DFT results

Within transition-state theory on r2SCAN+rVV10, one HF molecule in hydrogenated a-C containing 36 atom % H (C96H54 supercell) (at one cell's bottleneck, in a ring of 27 C atoms, centred 1.53 Å from the nearest atom of the undisturbed glass, closest contact H to H 1.69 Å) (remark: not checked against measurements; the glass is a bond-switching model; may hold only below about 10^2 Pa; uncertain by an order of magnitude or more; a real film may be far more permeable) is found to have a cell-specific log10 permeability (mol/(m s Pa), dilute gas, T = 25 °C) of -26.3.

Within transition-state theory on r2SCAN+rVV10, one Ar atom in Al2O3 in the amorphous state (at one cell's bottleneck, centred 2.03 Å from the nearest atom of the undisturbed glass, closest contact Ar to Al 2.37 Å) (remark: not checked against measurements; a learned potential made the glass; bonds of the glass change; the gas only turns or shifts at the saddle; uncertain by an order of magnitude or more; a real film may be far more permeable) is found to have a cell-specific log10 permeability (mol/(m s Pa), dilute gas, T = 25 °C) of -94.0, a cell-specific log10 permeability (mol/(m s Pa), dilute gas, T = 200 °C) of -64.6 and a cell-specific log10 permeability (mol/(m s Pa), dilute gas, T = 400 °C) of -49.6.

Within transition-state theory on rev-vdW-DF2 on r2SCAN+rVV10 geometries, one H2O molecule in borophosphosilicate glass with three B and two P to 14 Si (modelled as Si28B6P4O75) (remark: not checked against measurements; the glass is a bond-switching model; may hold only below about 10^2 Pa; uncertain by an order of magnitude or more; a real film may be far more permeable; in some cells a lower path may be missing) is found to have a log10 of the permeability coefficient in mol/(m·s·Pa) at infinite dilution and 25 °C, median over 5 simulation cells of -18.8.

Within transition-state theory on r2SCAN+rVV10, one CO2 molecule in SiO2 in the amorphous state (remark: not checked against measurements; a learned potential made the glass; may hold only below about 10^4 Pa; uncertain by an order of magnitude or more; a real film may be far more permeable) is found to have a log10 of the permeability coefficient in mol/(m·s·Pa) at infinite dilution and 25 °C, median over 5 simulation cells of -26.2.

Within transition-state theory on r2SCAN+rVV10, one H2O molecule in amorphous Si2N2O (at one cell's bottleneck, centred 1.94 Å from the nearest atom of the undisturbed glass, closest contact H to O 1.62 Å) (remark: not checked against measurements; a learned potential made the glass; may hold only below about 10^2 Pa; for the intact gas, which may also react with the glass; the gas reacts beyond the saddle; uncertain by an order of magnitude or more; a real film may be far more permeable) is found to have a cell-specific log10 permeability (mol/(m s Pa), dilute gas, T = 25 °C) of -56.7.

Within transition-state theory on rev-vdW-DF2 on r2SCAN+rVV10 geometries, one Xe atom in Si32C16O48H32 supercell representing OSG (SiCOH) with one CH2 bridge per three oxygen bridges (remark: not checked against measurements; the glass is a bond-switching model; uncertain by an order of magnitude or more; a real film may be far more permeable) is found to have a log10 of the permeability coefficient in mol/(m·s·Pa) at infinite dilution and 200 °C, median over 5 simulation cells of -30.9 and a log10 of the permeability coefficient in mol/(m·s·Pa) at infinite dilution and 400 °C, median over 5 simulation cells of -25.9.

One HCl molecule in amorphous SiO2 containing one OH for every six silicon atoms (simulated as Si36O75H6) (at one cell's bottleneck, in a ring of 7 Si and 7 O atoms, centred 2 Å from the nearest atom of the undisturbed glass, closest contact H to O 1.82 Å) was studied in transition-state theory on r2SCAN+rVV10 (remark: not checked against measurements; the glass is a bond-switching model; a lower path may be missing; uncertain by an order of magnitude or more; a real film may be far more permeable), where its cell-specific log10 permeability (mol/(m s Pa), dilute gas, T = 200 °C) equals -31.6 and its cell-specific log10 permeability (mol/(m s Pa), dilute gas, T = 400 °C) equals -26.8.

One NH3 molecule in amorphous hydrogenated silicon carbonitride (a-SiCN:H) containing 39 at.% hydrogen (Si36N22C28H54 model) (at one cell's bottleneck, centred 1.9 Å from the nearest atom of the undisturbed glass, closest contact N to H 2.02 Å) was studied in transition-state theory on r2SCAN+rVV10 (remark: not checked against measurements; the glass is a bond-switching model; uncertain by an order of magnitude or more; a real film may be far more permeable), where its cell-specific log10 permeability (mol/(m s Pa), dilute gas, T = 200 °C) equals -18.3 and its cell-specific log10 permeability (mol/(m s Pa), dilute gas, T = 400 °C) equals -17.4.

One HF molecule in methyl-terminated OSG (SiCOH) with Me/Si ≈ 0.33 (Si30C10O55H30 cell) was studied in transition-state theory on r2SCAN on r2SCAN+rVV10 geometries (remark: not checked against measurements; the glass is a bond-switching model; may hold only below about 10^3 Pa; uncertain by an order of magnitude or more; a real film may be far more permeable; in some cells a lower path may be missing, or the gas only turns or shifts at the saddle), where its log10 of the permeability coefficient in mol/(m·s·Pa) at infinite dilution and 25 °C, median over 5 simulation cells equals -12.7.

Within transition-state theory on r2SCAN+rVV10, one triplet O2 molecule in amorphous SiBCN with 8% H (modelled as Si28B24N54C8H10) (at one cell's bottleneck, in a ring of 5 Si, 4 B, 1 C and 8 N atoms, centred 1.67 Å from the nearest atom of the undisturbed glass, closest contact O to H 1.85 Å) (remark: not checked against measurements; the glass is a bond-switching model; the search can miss sites where the gas takes an electron or reacts; may hold only below about 10^5 Pa; for the intact gas, which may also react with the glass; another electronic state may be lower; uncertain by an order of magnitude or more; a real film may be far more permeable) is found to have a cell-specific log10 permeability (mol/(m s Pa), dilute gas, T = 25 °C) of -20.7.

One H2 molecule in hydrogenated a-SiC containing 42 atom % H (Si40C44H60 supercell) (at one cell's bottleneck, in a ring of 9 Si and 9 C atoms, centred 1.65 Å from the nearest atom of the undisturbed glass, closest contact H to H 1.85 Å) was studied in transition-state theory on r2SCAN+rVV10 (remark: not checked against measurements; the glass is a bond-switching model; uncertain by an order of magnitude or more; a real film may be far more permeable), where its cell-specific log10 permeability (mol/(m s Pa), dilute gas, T = 25 °C) equals -28.2, its cell-specific log10 permeability (mol/(m s Pa), dilute gas, T = 200 °C) equals -22.6 and its cell-specific log10 permeability (mol/(m s Pa), dilute gas, T = 400 °C) equals -19.8.

Within transition-state theory on r2SCAN+rVV10, one He atom in AlN in the amorphous state (at one cell's bottleneck, in a ring of 5 Al and 5 N atoms, centred 1.12 Å from the nearest atom of the undisturbed glass, closest contact He to N 2.02 Å) (remark: not checked against measurements; a learned potential made the glass; bonds of the glass change; uncertain by an order of magnitude or more; a real film may be far more permeable) is found to have a cell-specific log10 permeability (mol/(m s Pa), dilute gas, T = 25 °C) of -58.7, a cell-specific log10 permeability (mol/(m s Pa), dilute gas, T = 200 °C) of -41.9 and a cell-specific log10 permeability (mol/(m s Pa), dilute gas, T = 400 °C) of -33.4.